Simulation summary

r²SCAN gives the (101) C2MoY surface (Pnma) (outermost layer Y, subsurface C and Y) an E_vac − EF of 2.64 eV.
r²SCAN predicts that the (100) CCa2Fe2Si2 surface (C2/m) (outermost layer a half layer of Ca, subsurface C) has an E_vac − EF of 2.66 eV.
r2SCAN+rVV10 predicts that the (01-12) Bi8Te3 surface (R-3m) (outermost layer Te, subsurface Bi) has an E_vac − EF of 4.19 eV.
r²SCAN gives the (021) Mg5Pd6Si surface (Cmmm) (outermost layer a half layer of Pd, subsurface Mg) an E_vac − EF of 4.03 eV.